First-principles data

A (001) slab of RuIr₃Co (about 10 Å thick, orientation given in the ordered crystal's axes, with nickel in place of the outermost iridium) was studied in DFT-PBEsol, where its average nearest-neighbor distance ⟨dNN⟩ equals 2.552 angstrom, its height difference Δz between the highest and lowest atoms equals 8.042 angstrom and its nearest-neighbour separation between a substitutional atom and the host film equals 2.552 angstrom.
Within DFT-PBEsol, a (001) slab of RbNaCdO₂ (about 7 Å thick, orientation given in the ordered crystal's axes, with cesium in place of the outermost rubidium) is found to have an average nearest-neighbor distance ⟨dNN⟩ of 2.258 angstrom, a height difference Δz between the highest and lowest atoms of 6.313 angstrom and a nearest-neighbour separation between a substitutional atom and the host film of 2.842 angstrom.
Within DFT (r2SCAN), the (11-20) surface of BaPdP in P63/mmc (8.3 Å film) is found to have an average nearest-neighbor distance ⟨dNN⟩ of 2.647 angstrom, an extent of the slab's atomic coordinates along the surface normal of 6.531 angstrom and a smallest interatomic separation of 2.333 angstrom.
A (110) slab of HfZr₃CN₃ in P4mm, #99 (slab thickness = 6.9 Å) was studied in DFT (r2SCAN), where its average nearest-neighbor distance ⟨dNN⟩ equals 2.222 angstrom, its extent of the slab's atomic coordinates along the surface normal equals 4.827 angstrom and its smallest interatomic separation equals 2.150 angstrom.
Within DFT (r2SCAN), a (001) slab of MoGaO₃ in C2/c, #15 (slab thickness = 7.8 Å) (remark: not the ground state; doubtful) is found to have an average nearest-neighbor distance ⟨dNN⟩ of 1.864 angstrom, an extent of the slab's atomic coordinates along the surface normal of 6.023 angstrom and a smallest interatomic separation of 1.774 angstrom.
Within DFT-PBEsol, the (11-20) surface of Ru2CoNi3 in P3m1 (6.5 Å film) is found to have an average nearest-neighbor distance ⟨dNN⟩ of 2.391 angstrom, an extent of the slab's atomic coordinates along the surface normal of 5.197 angstrom and a smallest interatomic separation of 2.308 angstrom.
A (110) slab of HfMoSi₄ in P4/mmm, #123 (slab thickness = 4.5 Å) was studied in DFT (r2SCAN), where its average nearest-neighbor distance ⟨dNN⟩ equals 2.552 angstrom, its extent of the slab's atomic coordinates along the surface normal equals 2.241 angstrom and its smallest interatomic separation equals 2.511 angstrom.
A (010) slab of YSc₅S₆ in C2/m, #12 (slab thickness = 11.0 Å) was studied in DFT (r2SCAN), where its average nearest-neighbor distance ⟨dNN⟩ equals 2.558 angstrom, its extent of the slab's atomic coordinates along the surface normal equals 9.542 angstrom and its smallest interatomic separation equals 2.464 angstrom.
Within DFT-PBEsol, a (100) slab of La₄HfAs₅ in I4, #79 (slab thickness = 18.8 Å) is found to have an average nearest-neighbor distance ⟨dNN⟩ of 2.822 angstrom, an extent of the slab's atomic coordinates along the surface normal of 18.08 angstrom and a smallest interatomic separation of 2.559 angstrom.
Within DFT (r2SCAN), a (101̄0) slab of Hf₂VC₃ in P3̄m1, #164 (slab thickness = 5.5 Å) is found to have an average nearest-neighbor distance ⟨dNN⟩ of 2.059 angstrom, an extent of the slab's atomic coordinates along the surface normal of 4.602 angstrom and a smallest interatomic separation of 1.937 angstrom.
A (010) slab of FePt₃Ga in C2/c, #15 (slab thickness = 7.2 Å) was studied in DFT (r2SCAN), where its average nearest-neighbor distance ⟨dNN⟩ equals 2.584 angstrom, its extent of the slab's atomic coordinates along the surface normal equals 5.566 angstrom and its smallest interatomic separation equals 2.544 angstrom.
Within r2SCAN+D3(BJ), a sheet of NbO2I in Pnma (2 layers) is found to have an average nearest-neighbor distance ⟨dNN⟩ of 2.143 angstrom, a height difference Δz between the highest and lowest atoms of 17.85 angstrom and an average interlayer distance d of 10.51 angstrom.
Within hybrid DFT (HSE06), a (100) slab of Co₂Ge₃O₈ in C2/m, #12 (slab thickness = 9.5 Å) is found to have an average nearest-neighbor distance ⟨dNN⟩ of 1.876 angstrom, an extent of the slab's atomic coordinates along the surface normal of 7.955 angstrom and a smallest interatomic separation of 1.847 angstrom.
The (100) surface of CaAu2GaAl in I-4m2 (6.2 Å film) was studied in DFT (r2SCAN), where its average nearest-neighbor distance ⟨dNN⟩ equals 2.660 angstrom, its extent of the slab's atomic coordinates along the surface normal equals 4.418 angstrom and its smallest interatomic separation equals 2.512 angstrom.
A (101) slab of Zr₂Nb₂Pd in I4/mmm, #139 (slab thickness = 9.8 Å) was studied in DFT (r2SCAN), where its average nearest-neighbor distance ⟨dNN⟩ equals 2.788 angstrom, its extent of the slab's atomic coordinates along the surface normal equals 8.801 angstrom and its smallest interatomic separation equals 2.721 angstrom.
Within DFT-PBEsol, a (110) slab of Co₄ZnGa₃ in P4/mmm, #123 (slab thickness = 8.0 Å) is found to have an average nearest-neighbor distance ⟨dNN⟩ of 2.414 angstrom, an extent of the slab's atomic coordinates along the surface normal of 6.430 angstrom and a smallest interatomic separation of 2.355 angstrom.
A (100) slab of MgSnFeF₆ in C2, #5 (slab thickness = 7.9 Å) was studied in hybrid DFT (HSE06), where its average nearest-neighbor distance ⟨dNN⟩ equals 2.005 angstrom, its extent of the slab's atomic coordinates along the surface normal equals 7.134 angstrom and its smallest interatomic separation equals 1.926 angstrom.
Within DFT-PBEsol, a (112̄0) slab of MnIr₃ in P6̄m2, #187 (slab thickness = 8.0 Å) (remark: doubtful) is found to have an average nearest-neighbor distance ⟨dNN⟩ of 2.521 angstrom, an extent of the slab's atomic coordinates along the surface normal of 6.774 angstrom and a smallest interatomic separation of 2.485 angstrom.
Within HSE06+D3, a sheet of InSbSeTe2 in R-3m (1 layer) is found to have an average nearest-neighbor distance ⟨dNN⟩ of 2.912 angstrom, a height difference Δz between the highest and lowest atoms of 6.747 angstrom and a unit-cell parameter a of 4.170 angstrom.
Within hybrid DFT (HSE06), a (112̄0) slab of RbScTe₂ in R3̄m, #166 (slab thickness = 4.3 Å) is found to have an average nearest-neighbor distance ⟨dNN⟩ of 3.037 angstrom, an extent of the slab's atomic coordinates along the surface normal of 2.753 angstrom and a smallest interatomic separation of 2.802 angstrom.
Within DFT (r2SCAN), a (100) slab of Hf₃Si₂ in P4/mbm, #127 (slab thickness = 14.0 Å) is found to have an average nearest-neighbor distance ⟨dNN⟩ of 2.612 angstrom, an extent of the slab's atomic coordinates along the surface normal of 12.66 angstrom and a smallest interatomic separation of 2.411 angstrom.
A (101̄1) slab of Au₄In₂Sb in R3̄m, #166 (slab thickness = 9.3 Å) was studied in DFT (r2SCAN), where its average nearest-neighbor distance ⟨dNN⟩ equals 2.784 angstrom, its extent of the slab's atomic coordinates along the surface normal equals 7.923 angstrom and its smallest interatomic separation equals 2.730 angstrom.
A (100) slab of Pt₂NiCu₃ in C2/m, #12 (slab thickness = 11.7 Å) was studied in DFT (r2SCAN), where its average nearest-neighbor distance ⟨dNN⟩ equals 2.522 angstrom, its extent of the slab's atomic coordinates along the surface normal equals 10.30 angstrom and its smallest interatomic separation equals 2.486 angstrom.
A (100) slab of Cs₂MgCl₄ in I4/mmm, #139 (slab thickness = 10.1 Å) was studied in hybrid DFT (HSE06), where its average nearest-neighbor distance ⟨dNN⟩ equals 2.765 angstrom, its extent of the slab's atomic coordinates along the surface normal equals 8.262 angstrom and its smallest interatomic separation equals 2.414 angstrom.
Within DFT-PBEsol, a (110) slab of MgYHgTl in F4̄3m, #216 (slab thickness = 12.7 Å) is found to have an average nearest-neighbor distance ⟨dNN⟩ of 3.074 angstrom, an extent of the slab's atomic coordinates along the surface normal of 10.79 angstrom and a smallest interatomic separation of 2.996 angstrom.
Within DFT (r2SCAN), a (112̄0) slab of YPtP in P6̄m2, #187 (slab thickness = 6.1 Å) is found to have an average nearest-neighbor distance ⟨dNN⟩ of 2.541 angstrom, an extent of the slab's atomic coordinates along the surface normal of 4.444 angstrom and a smallest interatomic separation of 2.346 angstrom.
Within DFT-PBEsol, a (100) slab of Na₂ZnSiSe₄ in I4̄, #82 (slab thickness = 16.6 Å) is found to have an average nearest-neighbor distance ⟨dNN⟩ of 2.442 angstrom, an extent of the slab's atomic coordinates along the surface normal of 15.96 angstrom and a smallest interatomic separation of 2.210 angstrom.
A (10-10) film of Sr3PdSn3Bi2 (about 14 Å thick (on the ordered crystal's own axes), with Ba for the outermost Sr) was studied in DFT-PBEsol, where its average nearest-neighbor distance ⟨dNN⟩ equals 3.044 angstrom, its height difference Δz between the highest and lowest atoms equals 12.83 angstrom and its nearest-neighbour separation between a substitutional atom and the host film equals 3.173 angstrom.
Within DFT-PBEsol, a (110) slab of Al in I4/mmm, #139 (slab thickness = 22.0 Å) (remark: doubtful: the k-mesh, or the interpolation on it, may be too coarse) is found to have an average nearest-neighbor distance ⟨dNN⟩ of 2.820 angstrom and a smallest interatomic separation of 2.802 angstrom.
A (100) film of Ca2AlF8 (about 13 Å thick (on the ordered crystal's own axes), with Ba for the outermost Ca) was studied in DFT-PBEsol, where its average nearest-neighbor distance ⟨dNN⟩ equals 1.988 angstrom, its height difference Δz between the highest and lowest atoms equals 11.82 angstrom and its nearest-neighbour separation between a substitutional atom and the host film equals 2.376 angstrom.
The (100) surface of TaNbNi in Fddd (5.0 Å film) was studied in DFT (r2SCAN), where its average nearest-neighbor distance ⟨dNN⟩ equals 2.510 angstrom, its extent of the slab's atomic coordinates along the surface normal equals 3.820 angstrom and its smallest interatomic separation equals 2.460 angstrom.
Within hybrid DFT (HSE06), a (100) slab of AgCd₂AlO₄ in I4̄2m, #121 (slab thickness = 5.1 Å) is found to have an average nearest-neighbor distance ⟨dNN⟩ of 1.903 angstrom, an extent of the slab's atomic coordinates along the surface normal of 3.982 angstrom and a smallest interatomic separation of 1.739 angstrom.